Ta3Cu4 (I4/mmm) by GGA-PBEsol → ΔH_f 0.07 eV atom⁻¹